When a surface Ir atom (bonded to H and 9 Ir; level with the adsorbate-free surface's top heavy atom; one of 3 alike) beside the adsorbed product of the step Ru(EtCp)2 → C14H17Ru* + H* (Ru(EtCp)2 dissociates at a C-H bond of an ethyl's CH3) on pristine iridium (111) substrate (adsorbed at an areal density of 0.98/nm²) is calculated with r2SCAN ΔSCF on r2SCAN+rVV10 geometries (remark: its lab check passed, but had no case like this; the product may have lower forms), the Fermi-referenced Ir 4f7/2 XPS binding energy calibrated to a single measured peak is 60.30 eV, the Ir 4f7/2 CLS relative to the substrate component is -0.50 eV, the initial-state component of the Ir 4f7/2 binding energy shift with respect to the substrate line is -0.51 eV and the Ir 4f7/2 final-state shift vs. the substrate line is 0.01 eV.